formula  symmetry  theory  result
rhombohedral CdAl2Te4  R-3m  HSE06+D3  calculated band gap 1.0 eV
triclinic Na2(H2O2)(PF6)2  P-1  r²SCAN+rVV10  net spin moment 0.0 μ_B/atom